At the DFT (LDA) level, B$_{2}$CTe (R3m) (remark: doubtful: it includes the strain energy of another functional's geometry) shows a heat of formation of 0.77 eV per atom.

At the DFT-PBE level, a 2D form of HfSTe (P3m1) (1 layer) (remark: doubtful) shows an electron work function of 4.81 eV.

At the optB88-vdW level, the TiGeSi (110) surface (F222) (6.3 Å film) shows a mean density of states in a window of roughly ±0.2 eV centred on E$_{F}$ of 0.484 states/eV per atom.

According to DFT-PBEsol, the NbVO$_{5}$ (010) surface (Cm) (7.4 Å film) has a specific surface energy of 0.47 J/m².

According to DFT-r2SCAN, the Li$_{2}$NbBiO$_{6}$ (11$\bar{2}$0) surface (R$\bar{3}$) (10.4 Å film) has an ionization potential (IP) of 7.44 eV.

According to DFT-PBE, CsCl-type PdCu has a cell length a of 3.015 Å, a crystallographic density D$_{x}$ of 10.29 g/cm^3, an average nearest-neighbor distance ⟨d$_{NN}$⟩ of 2.611 Å and a shortest interatomic distance d$_{min}$ of 2.611 Å. In experiments on it, a = 2.995 Å (CsCl type (B2)).

At the DFT-PBE level, a slab cut parallel to the (001) plane of cobalt monosilicide (about 9 Å thick, with Fe for the outermost Co) shows a mean density of states in a window of roughly ±0.2 eV centred on E$_{F}$ of 0.745 states/eV per atom, a spin polarization ratio near the Fermi energy of -20.88 % and a maximum local spin moment of 1.344 μ_B.

According to r2SCAN+rVV10, PbAs$_{2}$O$_{6}$ (P$\bar{3}$1m) has a cell volume per atom of 12.6 Å³/atom.

At the DFT-PBE level, the HfTiSi$_{2}$ (100) surface (Pmn2$_{1}$) (5.6 Å film) shows a mean density of states in a window of roughly ±0.2 eV centred on E$_{F}$ of 0.525 states/eV per atom.

According to PET-MAD-S 1.6 (machine-learned potential), Ga$_{2}$Al$_{2}$As$_{3}$Sb (R3m) has a K$_{0}$ of 62 GPa.

According to PBE+D3(BJ), a Ta-for-W substitution (site 4 of 4) in W$_{4}$S$_{5}$Te$_{3}$ (P3m1) (1 in 12) has an energy of substitution of -1.30 eV.

According to DFT-PBEsol, AlIn$_{2}$GaO$_{6}$ (R3) has a cell volume per atom of 10.9 Å³/atom.

According to r2SCAN+rVV10, a Cd-for-In substitution in InGa$_{3}$Se$_{4}$ (P3m1) (1 in 4) has a calculated largest energy gap near the Fermi level of 0.845 eV and a calculated energy gap between occupied and unoccupied states of 0.000 eV.

At the DFT-HSE06 level, RuSbS (P21/c) shows a calculated smallest valence-to-conduction band gap at the same k-point of 1.905 eV.

At the DFT (LDA) level, a Br-for-Cl substitution in cubic antiperovskite Na$_{3}$OCl (1 in 8) shows an energy of substitution of 0.20 eV.

According to DFT (LDA), an Al-for-Zr substitution in Zr$_{2}$GeSiO$_{8}$ (P$\bar{4}$m2) (1 in 4) has a net spin magnetisation per cell of 1 μ_B and a maximum local spin moment of 0.181 μ_B.